First-principles data

HfZr5Co6 (Immm, no. 71) | r²SCAN | absolute local spin moment on Hf including SOC 0.20 μ_B | absolute local spin moment on Zr including SOC 0.20 μ_B | absolute local spin moment on Co including SOC 1.48 μ_B | total spin magnetic moment with spin-orbit coupling 5.94 μB per formula unit